Computed values

HSE gives a substitutional Si impurity at the Hf site adjacent to a substitutional N impurity at the O site (Si<sub>Hf</sub>–N<sub>O</sub>) in ferroelectric orthorhombic HfO<sub>2</sub> (0 charge state, spin-1/2, at the O site with 3 Hf neighbors at an average distance of 2.10 Å, near-C1 symmetry) (remark: this charge is never the stable one; the electron may be partly the host's own) a total net spin on hafnium atoms of -0.01 electrons, a total net spin on nitrogen atoms of 0.85 electrons, a total net spin on oxygen atoms of 0.17 electrons and a total net spin on silicon atoms of -0.01 electrons.
r²SCAN+rVV10 predicts that the band of the C-C stretch of CH bonded to two C (mixed with the bend of CH bonded to two C; the 3rd highest in wavenumber of 4 such; one mode per cell) at the reacting site after the step Si-H* + SiPh(OMe)3 → Si-SiPh(OMe)2* + MeOH on H-passivated Si(100)-2×1 surface made up of H–Si–Si–H dimers (supercell cross-section 1.2 nm²) (remark: the product may have lower forms) has a mean length of the bonds involved in the stretch of 1.399 Å, an axial component of the bond's Cartesian interatomic force constant of 30.7 eV/Å² and a participation of the named motion in the band of 57 %.
GGA-PBEsol gives CaTiO<sub>3</sub> (perovskite, 8 f.u. cell, 6 Nd in place of Ca, 6 Al in place of Ti) (single SQS realization in space group Pm, no external stress, a ≤ b ≤ c in the pseudocubic frame) (remark: not checked against measurements) a cell parameter a of 3.765 Å, a unit-cell dimension b of 3.769 Å, a unit-cell edge length c of 3.777 Å, a formula-unit volume of 53.59 Å^3 and an avg. ∠M–X–M (X = anion linking MX₆ octahedra) of 160.3 °.
transition-state theory with Eckart tunneling on r²SCAN-D4//ωB97X-D3(BJ) gives the gas-phase protolysis PtClI(CO)2 + HI → PtI2(CO)2 + HCl (remark: the same calculation in ωB97M-V missed its lab check on rates) a log₁₀ of the rate coefficient in cm³ molecule⁻¹ s⁻¹ at 100 °C in the high-pressure limit of -19.5, a log₁₀ of the rate coefficient in cm³ molecule⁻¹ s⁻¹ at 200 °C in the high-pressure limit of -18.3, a log₁₀ of the rate coefficient in cm³ molecule⁻¹ s⁻¹ at 300 °C in the high-pressure limit of -17.5 and a log₁₀ of the rate coefficient in cm³ molecule⁻¹ s⁻¹ at 400 °C in the high-pressure limit of -16.9.
r²SCAN+rVV10 predicts that an O atom (in CO; bonded to C; accepting an H bond from N) of reacted CO (turned into CH2NO (with NH2 from the slab, on Si)) on amorphous Si2N2O with 1.7 NH2, 3.4 OH and 3.4 NH per nm² (coverage 0.85 per nm²) (remark: one small patch, and a learned potential made the glass; the surface is metastable, as it has a lower form; other products may be lower) has a length of the O–C bond of 1.23 Å, a H-to-acceptor distance in the hydrogen bond received from nitrogen of 2.17 Å and a height above the topmost non-hydrogen atom of the adsorbate-free surface of 0.9 Å.
LDA gives polar Pca2₁ ZrO<sub>2</sub> containing Na on 6.25% of cation sites together with compensating O-site vacancies on 4.69% of O sites (zero external stress, random alloy modelled by one Zr<sub>30</sub>Na<sub>2</sub>O<sub>61</sub> SQS) (remark: not checked against measurements) a computed VBM–CBM gap (counting any defect levels) of 3.6 eV.
r²SCAN molecular dynamics gives the recoil ejection of HF from the surface of β-Si<sub>3</sub>N<sub>4</sub>(0001) with 6.0 NH<sub>2</sub> and 6.0 NH per nm², after adding 1.3 HF per nm² (1.511 eV recoil of HF as a whole along the outward surface normal, no covalent bonds to the surface, F 0.94 Å below the highest atom, 1.50 nm² cell, 0 K, single trajectory) (remark: may be off, as the trajectory didn't conserve energy well) a force pulling the HF fragment back toward the surface at 139.16 fs of 0.09 eV/Å and a force pulling the HF fragment back toward the surface at 165.68 fs of 0.07 eV/Å.
r²SCAN+rVV10 gives an isolated Fe adatom on Ir(111) a minimum adatom–Ir distance in the ground-state adsorption geometry of 2.42 Å, a height h at the preferred adsorption site, above the top atom of the clean surface of 1.83 Å, a q<sub>Bader</sub> at the most stable adsorption site of 0.68 e, a magnitude of the adatom's Hirshfeld magnetic moment (spin only) at the lowest-energy site of 3.56 μ_B and a ΔE<sub>hcp</sub>-fcc of -0.063 eV.
HISS gives H interstitial in amorphous In-Al-Zn-O (In:Al:Zn = 3:1:2) (154-atom cell, configuration 1) (remark: a learned potential made the glass; not checked against measurements) a depth of the (+1/-1) level below the conduction band edge with each charge state at its most stable site and only the hydride counted at -1 of -0.46 eV and a +1/-1 transition level depth below the conduction band edge, from the global-minimum site of each charge state of -0.24 eV.
ωB97X-D3(BJ) gives the transition state of the gas-phase protolysis Pt(CH3)(cod)Cl + HCl → Pt(cod)Cl2 + CH4 (singlet path; cod: 1,5-cyclooctadiene) an imag. freq. (abs. value) of 897 1/cm, a Pt···H separation in the additional bonding contact between the reactants of 1.94 Å, an order of the additional platinum-hydrogen bond between the two reacting species from Mayer analysis of 0.13 and a net charge of the first reactant fragment from Hirshfeld population analysis of 0.37 e.
optB86b-vdW on r²SCAN geometries gives a substitutional Na impurity at the Nb site (Na<sub>Nb</sub>) in trigonal Nb<sub>2</sub>N (P-31m) (rich limits from the elemental reference phases or the onset of spontaneous vacancy formation, neglecting secondary compound phases) (remark: not checked against measurements) a solution energy of Na under Nb-rich conditions, relative to bulk Na of 2.64 eV and a solution energy of Na under N-rich conditions, relative to bulk Na of 1.06 eV.
r²SCAN gives Re on Mg's site in MgZn3Se4 (P-43m) (an ordered alloy) a Bader charge on Re for defect charge state q = +3 of 1.06 e, a Bader charge on Re for defect charge state q = +2 of 0.96 e, a Bader charge on Re for defect charge state q = +1 of 0.82 e and a Bader charge on Re for defect charge state q = 0 of 0.74 e.
r²SCAN ΔSCF on r²SCAN+rVV10 geometries gives an O atom (in C4H12NO3Si; bonded to O and Si; accepting an H bond from O) of the adsorbed product of the step O-SiH2(NEt2)* + O3 → O-SiH(NEt2)(OOOH)* (earlier: SiH2(NEt2)2 binds at O-H and loses NEt2 as HNEt2) on hydroxylated α-cristobalite SiO<sub>2</sub>(101) (single silanols, 4.9 OH/nm²) (adsorbed at a surface density of 0.61 × 10¹⁴ per cm²) (remark: its lab check passed, but had no case like this; the product may have lower forms) an O 1s CLS in the initial-state approximation, relative to the substrate peak of 1.57 eV.
r²SCAN+rVV10 on rev-vdW-DF2 geometries predicts that an ordered monolayer of the carboxylic acid C11H5F17O2 (R-COOH → RCOO* + ½ H2, R = 1H,1H,2H,2H-perfluorodecyl) on bare Nb(110) substrate (packing density 3.26 molecules/nm², 1 per supercell) (remark: this kind of calculation missed its lab check; such changes were mostly too negative; a carboxylate has bent over, and binds through its carbon too) has a change in work function after coating (Δφ) of 0.58 eV.
PBEsol on HSE06 geometries gives a substitutional Ni impurity at the La site (Ni<sub>La</sub>) in hexagonal La<sub>2</sub>O<sub>3</sub> (charge +1, spin 2, about Cs symmetry, nucleus: O with 1 Ni at 1.86 Å and 3 La at 2.52 to 2.67 Å, 1.86 Å from the atom with the most spin, mean of 2 alike) (remark: a lower, rearranged state exists) an isotropic hyperfine interaction with the oxygen-17 nucleus of -9.83 MHz, a ¹⁷O dipolar hyperfine coupling T (A∥ = a<sub>iso</sub> + 2T) of 4.04 MHz, a ¹⁷O NQCC of -3.11 MHz and a Voronoi spin population of the atom of 0.391 electrons.
ωB97X-D3(BJ) predicts that the gas-phase abstraction Ru(Me-amd)2(CO)2 + CH3 → Ru(CH3NC(CH2)NCH3)(Me-amd)(CO)2 + CH4 (Me-amd: N,N'-dimethylacetamidinate) has an entropy of reaction at 298 K and 1 bar of -10.0 J/(mol K) and a ΔZPE of reaction of 4.3 kJ mol⁻¹.
rev-vdW-DF2 gives an ordered monolayer of the alcohol C4H10O (R-OH → RO* + H*, R = butyl, H* on a surface anion) on bare (10-10) surface of GaN (remark: not checked against measurements; a small difference, which magnifies errors) an incremental reaction energy per added molecule (2.43 → 3.04 nm⁻², negative if exothermic) of -3.5 eV and an incremental reaction energy per added molecule (3.04 → 4.06 nm⁻², negative if exothermic) of -2.3 eV.
r²SCAN+rVV10 gives the reaction AlCl3(py)* + 3 H* (on O) → Al vacancy holding 3 H + AlCl3(py)(g) (py = pyridine) at a top Al atom (originally bonded to 3 O) on clean (0001)-oriented α-Al<sub>2</sub>O<sub>3</sub> slab (1.37 nm^2 surface supercell) (remark: not checked against measurements; a state may be metastable) an etch product desorption energy of 2.69 eV.
rev-vdW-DF2 with HSE06 band edges predicts that the C interstitial (C<sub>i</sub>) in tetragonal GaAlSb<sub>2</sub> (P-4m2) (ordered compound, μ<sub>i</sub> set to the pure elements) (remark: a lower state may be missing; not checked against measurements) has a midgap formation energy of 3.95 eV and a favored charge state for the Fermi level at the gap center of -1 e.
RPBE//rev-vdW-DF2 gives the reaction Mo(C6H6)2(g) + 2/3 Si3H8(g) → MoSi2(s) + 2 C6H6(g) + 8/3 H2(g) (remark: this method missed its lab check, putting depositions too far uphill) a reaction energy (electronic) of -3.36 eV, a reaction free energy ΔG(T = 200 °C, p<sub>i</sub> = 1 bar for each gas) of -5.05 eV, a reaction free energy ΔG(T = 300 °C, p<sub>i</sub> = 1 bar for each gas) of -5.38 eV and a reaction free energy ΔG(T = 400 °C, p<sub>i</sub> = 1 bar for each gas) of -5.71 eV.
transition-state theory on r²SCAN+rVV10 predicts that the reaction Si-O + NH3 → Si-NH2 + H-O of one molecule with one Si-O bond in vitreous Zn<sub>2</sub>SiO<sub>4</sub> (at one typical 1.61 Å bond of the attacked SiO4 unit, leaving O shared by 1 Si and 2 Zn, its other bonds at 108° and 143° to this one) (remark: not checked against measurements; a learned potential made the glass; other bonds change too; the search is unsure in glasses with a metal; includes the molecule's move from another atom, where it may react more easily; the attacked bond doesn't fully break; no tunnelling or back reaction) has a base-10 logarithm of the unimolecular rate constant in s⁻¹ for reaction of the pre-reactive complex at 400 °C of 0.6 and a base-10 logarithm of the unimolecular rate constant in s⁻¹ for reaction of the pre-reactive complex at 900 °C of 6.0.
r²SCAN predicts that an unsupported Ø 0.79 nm nanowire with [100] axial orientation, made of orthorhombic RhSi (Pnma) (wire stoichiometry Rh<sub>10</sub>Si<sub>10</sub>, 20 atoms in the 1D unit cell, temperature 300 K, axial current flow) (remark: not checked against measurements; partly reconstructed from the ideal cut; gapped, so only thermal carriers conduct and the value is very unsure; another spin state competes) has a ballistic conductance of 0.122 G₀, an area-specific ballistic conductance G<sub>bal</sub>/A of 0.0192 ×10¹⁵ S/m², a specific ballistic conductance (G/A) divided by its bulk value of 0.164 and a conductivity normalised by its bulk value at the same constant τ of 0.0943.
rev-vdW-DF2 gives Fe<sub>3</sub>(CO)<sub>9</sub>S<sub>2</sub> (solid) (molecular solid, space group: P-1, formula units per primitive cell: 2) a closest approach of iron and oxygen atoms in different molecules of 3.85 Å.
DD-RSH-CAM predicts that a substitutional Er impurity at the Al site (Er<sub>Al</sub>) in rhombohedral LaAlO<sub>3</sub> (remark: a further charge may be stable) has a lowest stable charge state of 0.00 e.